{"compound": "ordered GeSe0.25S0.75", "space_group": "P-1", "system": "Li(i), an ordered alloy, with the pure elements as reservoirs", "method": "r²SCAN+rVV10 with HSE06 band edges", "remark": "a lower state may be missing; not checked against measurements", "E_form (E_F at midgap) [eV]": -0.80, "defect charge state q (E_F at midgap) [e]": 1}
{"compound": "ordered Mg0.5Zn0.5Se", "space_group": "P-4m2", "system": "Ag(Zn), an ordered alloy, with the pure elements as reservoirs", "method": "HSE06", "remark": "not checked against measurements", "E_form (E_F at midgap) [eV]": 1.82, "defect charge state q (E_F at midgap) [e]": -1, "defect formation energy of the 0 charge state for E_F at the valence band edge [eV]": 2.58, "defect formation energy of the -1 charge state for E_F at the valence band edge [eV]": 3.29}
{"compound": "BiSbTe3", "space_group": "P2/m", "system": "Ge on Bi's site, an ordered alloy, with the pure elements as reservoirs", "method": "r²SCAN+rVV10 with HSE06 band edges", "remark": "an unsure finite-size correction; not checked against measurements", "E_form (E_F at midgap) [eV]": 0.48, "defect charge state q (E_F at midgap) [e]": -1}
{"compound": "luzonite Ga3AlAs4", "space_group": "P-43m", "system": "Ag on Ga's site, an ordered alloy, with the pure elements as reservoirs", "method": "r²SCAN with HSE06 band edges", "remark": "not checked against measurements", "E_form (E_F at midgap) [eV]": 2.27, "defect charge state q (E_F at midgap) [e]": -2}
{"compound": "ordered Ga0.25Al0.75P", "space_group": "P-43m", "system": "B(Al), an ordered alloy, with the pure elements as reservoirs", "method": "HSE06", "remark": "not checked against measurements", "E_form (E_F at midgap) [eV]": 1.91, "defect charge state q (E_F at midgap) [e]": 0.00, "defect formation energy of the 0 charge state for E_F at the valence band edge [eV]": 1.91}
{"compound": "zincblende aluminium antimonide", "system": "Li(i), with the pure elements as reservoirs", "method": "r²SCAN+rVV10 with HSE06 band edges", "remark": "a lower state may be missing; not checked against measurements", "E_form (E_F at midgap) [eV]": -0.34, "defect charge state q (E_F at midgap) [e]": 1}
{"compound": "ScAl7N8", "space_group": "Cm", "system": "Gd on Sc's site, an ordered alloy, with the pure elements as reservoirs", "method": "HSE06", "remark": "a hybrid suits this metal reservoir poorly; the guest's 4f shell is frozen; not checked against measurements", "E_form (E_F at midgap) [eV]": 2.12, "defect charge state q (E_F at midgap) [e]": 0.00, "defect formation energy of the +1 charge state for E_F at the valence band edge [eV]": 1.54, "defect formation energy of the 0 charge state for E_F at the valence band edge [eV]": 2.12}
{"compound": "zincblende zinc(II) sulfide", "system": "Si(Zn), with the pure elements as reservoirs", "method": "HSE06", "remark": "not checked against measurements", "E_form (E_F at midgap) [eV]": 2.10, "defect charge state q (E_F at midgap) [e]": 2, "defect formation energy of the +2 charge state for E_F at the valence band edge [eV]": -1.28, "defect formation energy of the 0 charge state for E_F at the valence band edge [eV]": 3.50}
{"compound": "ordered Ga0.5Al0.5Sb", "space_group": "P-4m2", "system": "Ta(Al), an ordered alloy, in the growth that favours it most, with chemical potentials relative to the elements of -0.41 eV for Ta and -0.38 eV for Al", "method": "r²SCAN+rVV10 with HSE06 band edges", "remark": "not checked against measurements", "E_form (E_F at midgap) [eV]": 2.90}
{"compound": "MgZn3Se4", "space_group": "P-43m", "system": "Nb on Zn's site, an ordered alloy, with the pure elements as reservoirs", "method": "rev-vdW-DF2 with HSE06 band edges", "remark": "not checked against measurements", "E_form (E_F at midgap) [eV]": 1.93, "defect charge state q (E_F at midgap) [e]": 1}
{"compound": "rocksalt lead(II) selenide", "space_group": "Fm-3m", "system": "C(i), in the growth that favours it most, with chemical potentials relative to the elements of 0 eV for C", "method": "r²SCAN+rVV10 with HSE06 band edges", "remark": "a lower state may be missing; not checked against measurements", "E_form (E_F at midgap) [eV]": 4.77}
{"compound": "ordered AlSb0.75As0.25", "space_group": "P-43m", "system": "Ta(i), an ordered alloy, with the pure elements as reservoirs", "method": "HSE06", "remark": "a lower state may be missing; a hybrid suits this metal reservoir poorly; not checked against measurements", "E_form (E_F at midgap) [eV]": 2.77, "defect charge state q (E_F at midgap) [e]": 2, "defect formation energy of the +2 charge state for E_F at the valence band edge [eV]": 1.35, "defect formation energy of the +1 charge state for E_F at the valence band edge [eV]": 2.16, "defect formation energy of the 0 charge state for E_F at the valence band edge [eV]": 3.36}
{"compound": "wurtzite InN", "space_group": "P63mc", "system": "Pt on In's site, with the pure elements as reservoirs", "method": "HSE06", "remark": "an unsure finite-size correction; a lower state may be missing; a hybrid suits this metal reservoir poorly; not checked against measurements", "E_form (E_F at midgap) [eV]": 3.50, "defect charge state q (E_F at midgap) [e]": 2, "defect formation energy of the +3 charge state for E_F at the valence band edge [eV]": 2.61, "defect formation energy of the +2 charge state for E_F at the valence band edge [eV]": 2.82}
{"compound": "monoclinic arsenic(III) selenide", "system": "Ni(As), on the 4e site with 3 Se neighbours at a mean 2.42 Å, with the pure elements as reservoirs", "method": "HSE06", "remark": "a hybrid suits this metal reservoir poorly; not checked against measurements", "E_form (E_F at midgap) [eV]": -0.07, "defect charge state q (E_F at midgap) [e]": -1, "defect formation energy of the +1 charge state for E_F at the valence band edge [eV]": 0.30, "defect formation energy of the 0 charge state for E_F at the valence band edge [eV]": 0.42, "defect formation energy of the -1 charge state for E_F at the valence band edge [eV]": 0.95}
{"compound": "ordered In0.25Al0.75P", "space_group": "P-43m", "system": "Si(P), an ordered alloy, with the pure elements as reservoirs", "method": "HSE06", "remark": "not checked against measurements", "E_form (E_F at midgap) [eV]": 2.29, "defect charge state q (E_F at midgap) [e]": -1, "defect formation energy of the +1 charge state for E_F at the valence band edge [eV]": 2.61, "defect formation energy of the 0 charge state for E_F at the valence band edge [eV]": 2.81, "defect formation energy of the -1 charge state for E_F at the valence band edge [eV]": 3.49}
{"compound": "Y3Al5O12 garnet", "system": "Co(Al), on the 16a site with 6 O neighbours at a mean 1.92 Å, with the pure elements as reservoirs", "method": "r²SCAN with HSE06 band edges", "remark": "not checked against measurements", "E_form (E_F at midgap) [eV]": 5.46, "defect charge state q (E_F at midgap) [e]": 0.00}
{"compound": "ordered AlSb0.125As0.875", "space_group": "F-43m", "system": "Ga(Al), an ordered alloy, on the 16e site with 3 As + 1 Sb neighbours at a mean 2.49 Å, with the pure elements as reservoirs", "method": "HSE06", "remark": "not checked against measurements", "E_form (E_F at midgap) [eV]": 0.28, "defect charge state q (E_F at midgap) [e]": 0.00, "defect formation energy of the 0 charge state for E_F at the valence band edge [eV]": 0.28}
{"compound": "MgZn7Se8", "space_group": "F-43m", "system": "P on Zn's site, an ordered alloy, on the 24g site with 4 Se neighbours at a mean 2.46 Å, with the pure elements as reservoirs", "method": "HSE06", "remark": "not checked against measurements", "E_form (E_F at midgap) [eV]": 3.73, "defect charge state q (E_F at midgap) [e]": 1, "defect formation energy of the +3 charge state for E_F at the valence band edge [eV]": 1.71, "defect formation energy of the +2 charge state for E_F at the valence band edge [eV]": 2.04, "defect formation energy of the +1 charge state for E_F at the valence band edge [eV]": 2.48, "defect formation energy of the 0 charge state for E_F at the valence band edge [eV]": 4.16}
{"compound": "ordered Ga0.75Al0.25P", "space_group": "P-43m", "system": "B(Ga), an ordered alloy, with the pure elements as reservoirs", "method": "rev-vdW-DF2 with HSE06 band edges", "remark": "not checked against measurements", "E_form (E_F at midgap) [eV]": 1.04, "defect charge state q (E_F at midgap) [e]": 0.00}
{"compound": "magnesium aluminum oxide spinel", "system": "Zr(Mg), with the pure elements as reservoirs", "method": "r²SCAN with HSE06 band edges", "remark": "not checked against measurements", "E_form (E_F at midgap) [eV]": 0.17, "defect charge state q (E_F at midgap) [e]": 2}
{"compound": "ordered Mg0.5Zn0.5O", "space_group": "Pmc21", "system": "Au(Mg), an ordered alloy, with the pure elements as reservoirs", "method": "r²SCAN with HSE06 band edges", "remark": "not checked against measurements", "E_form (E_F at midgap) [eV]": 7.55, "defect charge state q (E_F at midgap) [e]": 0.00}
{"compound": "ordered In0.75Al0.25As", "space_group": "P-43m", "system": "Be(Al), an ordered alloy, with the pure elements as reservoirs", "method": "r²SCAN+rVV10 with HSE06 band edges", "remark": "not checked against measurements", "E_form (E_F at midgap) [eV]": 1.13, "defect charge state q (E_F at midgap) [e]": -1}
{"compound": "zircon (ZrSiO4)", "system": "N(O), with the pure elements as reservoirs", "method": "rev-vdW-DF2 with HSE06 band edges", "remark": "not checked against measurements", "E_form (E_F at midgap) [eV]": 4.48, "defect charge state q (E_F at midgap) [e]": -1}
{"compound": "InAlP2", "space_group": "P-4m2", "system": "Cu on Al's site, with the pure elements as reservoirs", "method": "rev-vdW-DF2 with HSE06 band edges", "remark": "not checked against measurements", "E_form (E_F at midgap) [eV]": 2.12, "defect charge state q (E_F at midgap) [e]": -2}
{"compound": "ordered ZnSe0.25S0.75", "space_group": "P-43m", "system": "O(S), an ordered alloy, with the pure elements as reservoirs", "method": "r²SCAN with HSE06 band edges", "remark": "not checked against measurements", "E_form (E_F at midgap) [eV]": -0.50, "defect charge state q (E_F at midgap) [e]": 0.00}
{"compound": "rhombohedral lanthanum aluminum oxide", "space_group": "R-3c", "system": "Zn(i), with the pure elements as reservoirs", "method": "HSE06", "remark": "a lower state may be missing; not checked against measurements", "E_form (E_F at midgap) [eV]": 5.83, "defect charge state q (E_F at midgap) [e]": 2, "defect formation energy of the +2 charge state for E_F at the valence band edge [eV]": 0.35, "defect formation energy of the +1 charge state for E_F at the valence band edge [eV]": 4.66, "defect formation energy of the 0 charge state for E_F at the valence band edge [eV]": 9.54, "defect formation energy of the -1 charge state for E_F at the valence band edge [eV]": 14.59}
{"compound": "Zn2SnO4", "space_group": "P4122", "system": "In on Sn's site, with the pure elements as reservoirs", "method": "HSE06", "remark": "not checked against measurements", "E_form (E_F at midgap) [eV]": 1.79, "defect charge state q (E_F at midgap) [e]": -1, "defect formation energy of the +1 charge state for E_F at the valence band edge [eV]": 2.01, "defect formation energy of the -1 charge state for E_F at the valence band edge [eV]": 3.45}
{"compound": "rhombohedral aluminum trifluoride", "system": "Br(F), with the pure elements as reservoirs", "method": "r²SCAN with HSE06 band edges", "remark": "not checked against measurements", "E_form (E_F at midgap) [eV]": 5.83, "defect charge state q (E_F at midgap) [e]": 0.00}
{"compound": "hexagonal molybdenum(IV) telluride", "system": "N(i), with the pure elements as reservoirs", "method": "r²SCAN+rVV10 with HSE06 band edges", "remark": "a lower state may be missing; not checked against measurements", "E_form (E_F at midgap) [eV]": 1.96, "defect charge state q (E_F at midgap) [e]": 0.00}
{"compound": "cubic cadmium(II) telluride", "system": "Si(i), with the pure elements as reservoirs", "method": "rev-vdW-DF2 with HSE06 band edges", "remark": "a lower state may be missing; not checked against measurements", "E_form (E_F at midgap) [eV]": 2.41, "defect charge state q (E_F at midgap) [e]": 2}
{"compound": "Al7BN8", "space_group": "Cm", "system": "Br(N), an ordered alloy, on the 2a site with 1 B + 3 Al neighbours at a mean 1.83 Å, with the pure elements as reservoirs", "method": "HSE06", "remark": "a lower state may be missing; not checked against measurements", "E_form (E_F at midgap) [eV]": 4.35, "defect charge state q (E_F at midgap) [e]": 2, "defect formation energy of the +2 charge state for E_F at the valence band edge [eV]": -0.69}
{"compound": "zinc-blende InSb", "space_group": "F-43m", "system": "Se on Sb's site, with the pure elements as reservoirs", "method": "r²SCAN+rVV10 with HSE06 band edges", "remark": "an unsure finite-size correction; not checked against measurements", "E_form (E_F at midgap) [eV]": -0.74, "defect charge state q (E_F at midgap) [e]": 1}